First-principles data

Formula  Theory  Remark  Adatom hop rate per path along the easy diffusion direction at 25 °C [s⁻¹]  Adatom hop rate per path along the easy diffusion direction at 100 °C [s⁻¹]  Adatom hop rate per path along the easy diffusion direction at 250 °C [s⁻¹]  Adatom hop rate per path along the easy diffusion direction at 400 °C [s⁻¹]
single Mn adatom on Cu(100) with both in-plane lattice constants reduced by 3%  transition-state theory on r2SCAN+rVV10  not checked against measurements  960000  2e+07  6.1e+08  4.1e+09
a single Ta adatom on Ir(100)  transition-state theory on RPBE with r2SCAN+rVV10's prefactor  the same calculation in r2SCAN+rVV10 missed its lab check on barriers  5.2e-13  4.6e-08  0.020  27